DFT results

With SevenNet-l3i5 (machine-learned potential), we obtain for the Ti_Hf defect in hafnium tantalum niobium carbide (Hf2Ta3Nb3C8) (C2/m, no. 12) (1 in 4) a substitution energy of 0.16 eV. Calculations on the (110) surface of Sr4O3F2 (C2/m, no. 12) (10.2 Å film) with PBEsol yield an ionization potential of 3.72 eV. With r2SCAN, we obtain for Sn substituting for In (next to 3 P and 1 Sb) in In3GaP2Sb2 (P3m1) (8.33% Sn) (remark: doubtful: the moment doesn't fit the electron count, so bands are partly filled on this k-mesh) a net spin moment of the cell of 0.658 μB and a largest spin moment on one atom of 0.099 μB. With PBEsol, we obtain for a (10-10) thin film of intermetallic GdPdAl (about 12 Å thick) a lattice constant a of 4.114 Å, a lattice constant b of 7.039 Å, a mean distance to the nearest neighbour of 2.717 Å and a height between the outermost atoms of 10.94 Å. With PBEsol, we obtain for radium silver tin selenide (RaAg2SnSe4) (I222, no. 23) a shear modulus (Hill average) of 12.51 GPa, a Young's modulus (Hill average) of 33.25 GPa, a Poisson's ratio (Hill average) of 0.329, a longitudinal speed of sound in a polycrystal of 2.762 km/s, a transverse speed of sound in a polycrystal of 1.393 km/s and an elastic Debye temperature of 152.7 K. Calculations on the Pt_Ni defect in magnesium nickel boride (Mg2Ni3B) (R-3m, no. 166) (1 in 12) with PBEsol yield a substitution energy of -0.77 eV. Calculations on W substituting for Sc in ScGaAl (P-6m2) (1 in 12) with PBEsol yield a density of states within about 0.4 eV of the Fermi level of 0.379 states/eV per atom. With r2SCAN+SOC, we obtain for the (110) surface of intermetallic HfIrCuAl (F-43m, no. 216) (8.8 Å film) a surface energy of 1.82 J/m2. With r2SCAN, we obtain for the neutral V_Al defect (next to 2 N) in Ga3Al3NAs5 (Pm, no. 6) (24-atom cell) a density of states within about 0.4 eV of the Fermi level of 0.236 states/eV per atom. Calculations on the (11-20) surface of Zr3TaC2N2 (R-3m, no. 166) (4.8 Å film) with PBEsol yield a work function of 3.38 eV. Calculations on the (010) surface of WMoGeSi3 (Cmcm, no. 63) (4.0 Å film) with HISS yield a density of states within about 0.2 eV of the Fermi level of 0.530 states/eV per atom. Calculations on a neutral O vacancy (next to 1 Al, 1 In and 1 Zn) in ZnInAlO4 (Cmcm) (28-atom cell) with HSE06 yield a theoretical widest gap near the Fermi level of 2.687 eV and a theoretical gap between filled and empty levels of 2.687 eV. With LDA, we obtain for a sheet of 2H-CdI2 (P-3m1) (2 layers) an ionization potential of 6.35 eV. Calculations on In2Al2N3P (P3m1, no. 156) with HSE06 (remark: doubtful: it includes the strain energy of another functional's geometry) yield a formation energy of -0.42 eV/atom. Calculations on intermetallic Ir2CuAl4 (R-3m, no. 166) with r2SCAN yield a lattice constant a of 4.212 Å, a lattice constant c of 19.96 Å, a density of 9.027 g/cm³, a mean distance to the nearest neighbour of 2.503 Å and a shortest distance between two atoms of 2.477 Å. Calculations on the Sb_Sn defect (site 2 of 2) in intermetallic TiPd12Sn3 (P4/mmm, no. 123) (1 in 6) with SOGGA yield a substitution energy of 0.50 eV. Calculations on the Si_Ge defect in Y2GeMoO8 (I-4, no. 82) (1 in 4) with r2SCAN yield a lattice constant a of 5.078 Å, a lattice constant c of 11.03 Å, a mean distance from the doped site to its 4 nearest neighbours of 1.667 Å and a change in volume per atom of -0.685 %. With rev-vdW-DF2, we obtain for Zr4TeSSe6 (Pm, no. 6) an energy of mixing from Zr2SSe3 and Zr2TeSe3 in the Pmn21 structure of 0.330 meV/atom. Calculations on lead titanium oxide (Pb2Ti3O8) (C2/m, no. 12) with r2SCAN yield a formation energy of -2.71 eV/atom. With PET-OMat-S (machine-learned potential), we obtain for Mg2Pd2Ag3Au9 (C2) a shear modulus (Hill average) of 26.35 GPa, a Young's modulus (Hill average) of 73.46 GPa, a highest zone-centre vibration of the computed cell of 239.2 cm⁻¹, an energy of mixing from MgPdAu6 and MgPdAg6 in the I4/mmm structure of -15.00 meV/atom, a Poisson's ratio (Hill average) of 0.394 and a longitudinal speed of sound in a polycrystal of 3.277 km/s. With PBEsol, we obtain for the (100) surface of intermetallic BaAl2Sn2 (P4/nmm, no. 129) (7.6 Å film) a work function of 3.71 eV. Calculations on the La_Lu defect in LuPo (Fm-3m, no. 225) (1 in 16) with vdW-DF2 yield a density of states within about 0.4 eV of the Fermi level of 0.778 states/eV per atom. With MS-B86bl, we obtain for the O_S defect (6-fold site) in niobium sulfide (Nb3S4) (P63/m, no. 176) (1 in 16) a density of states within about 0.4 eV of the Fermi level of 0.426 states/eV per atom. Calculations on the (10-10) surface of yttrium copper aluminum silicide (Y3CuAl3Si2) (P-62m, no. 189) (5.9 Å film) with LDA yield a density of states within about 0.2 eV of the Fermi level of 0.333 states/eV per atom.